We ran SevenNet-l3i5 (machine-learned potential) on the silver antimonide Ag₃Sb (Pm-3m) and found that its longitudinal speed of sound in a polycrystal is 3.209 km/s, its transverse speed of sound in a polycrystal is 1.173 km/s and its elastic Debye temperature is 146.2 K. We ran PET-OMat-S (machine-learned potential) on PdCoNi6 (P4/mmm) and found that its shear modulus (Hill average) is 86.98 GPa, its Young's modulus (Hill average) is 227.1 GPa, its elastic constant C11 is 264.8 GPa, its elastic constant C12 is 159.2 GPa, its elastic constant C13 is 158.9 GPa and its elastic constant C33 is 268.0 GPa. We ran DFT (PBE) on yttrium niobate (P2/c) (remark: doubtful: it includes the strain energy of another functional's geometry) and found that its formation energy is -3.14 eV per atom. When the hafnium niobium nitride HfNb₃N₄ (Imm2) (+3% biaxial strain in the (100) plane) is calculated with DFT (PBEsol), the volume is 11.1 Å³ per atom.